{"formula": "ZrO₂ (polar orthorhombic Pca2₁) doped with Mg on 3.12% of the cation sublattice and charge-balanced by vacancies on 1.56% of O sites", "case": "biaxially strained (-2%) (001) film, single Zr₃₁MgO₆₃ SQS, coherent polarization reversal by exchange of the polar and nonpolar spacer layers", "xc": "r²SCAN", "remark": "the same calculation in r2SCAN+rVV10 missed its lab check; real films switch at far lower fields", "intrinsic coercive field from the path's steepest slope (forward) [MV/cm]": 8.9, "intrinsic coercive field from the path's steepest slope (backward) [MV/cm]": 6.9}
{"formula": "polar orthorhombic (Pca21) ZrO₂", "case": "single-domain (011) epitaxial film at +1% in-plane biaxial strain, 1 ∥ long axis, 3 ∥ polarization defined relative to the fluorite phase", "xc": "r²SCAN", "remark": "not checked against measurements", "elastic constant C11 [GPa]": 306, "elastic constant C22 [GPa]": 371, "elastic constant C33 [GPa]": 370, "elastic constant C23 [GPa]": 118, "elastic constant C13 [GPa]": 83, "elastic constant C12 [GPa]": 112}
{"formula": "Ta₃B₂", "sg": "No. 127", "xc": "HSE", "remark": "not checked against measurements", "Fermi surface area summed over both spins [Å⁻²]": 19.5, "mean Fermi velocity [×10⁵ m/s]": 7.93, "density of states at the Fermi level [states/(eV atom)]": 0.210}
{"formula": "gaseous As(OEt)⁻", "case": "anion of: ethoxoarsenic", "xc": "ωB97M-V//ωB97X-D3(BJ)", "ground-state spin multiplicity": 2}